First-principles data

Formula	System	Theory	Remark	Atoms-in-molecules (AIM) charge on the Nb undergoing attack [e]	QTAIM charge of the leaving O atom [e]	q_Bader(F of the molecule) [e]	net Bader charge on the transferring H [e]
amorphous Nb2O5 network	reaction Nb-O + HF → Nb-F + H-O of one molecule with one Nb-O bond, in the product formed at one 3.99 Å bond chosen for its low-lying saddle point, between the attacked Nb (bonded to 6 O) and the leaving O (bonded to 2 Nb, at 55° and 167° to the bond)	r2SCAN+rVV10	a learned potential made the glass; other bonds change too; the molecule falls apart with no barrier; the attacked bond doesn't fully break	2.92	-1.24	-0.67	0.68